First-principles data

| Compound | Space group | Case | Method | Remark | κ$_{L}$ at 300 K with 1 × 10¹⁷ defects/cm³ [W/mK] | k$_{L}$ (300 K, defect conc. 1e18 cm⁻³) [W/mK] | Lattice thermal conductivity (LTC) with 1 × 10^19 defects/cm^3 at T = 300 K [W/mK] | κ$_{latt}$(300 K) at a defect concentration of 1×10²⁰ cm⁻³ [W/mK] | Phonon heat conductivity for 1 × 10²¹ defects per cubic centimeter at 300 K [W/mK] |
|---|---|---|---|---|---|---|---|---|---|
| 3C-SiC | F$\bar{4}$3m | Cd replacing C (Cd$_{\mathrm{C}}$), charge +4, no free-carrier scattering | PBEsol (partly with r2SCAN force constants) + T-matrix and Boltzmann transport | the same calculation in r2SCAN missed its lab check on dopants that give free carriers; the defect's scattering is probably a little low; from a small supercell, whose images affect the defect strongly | 456 | 432 | 348 | 150 | 33.8 |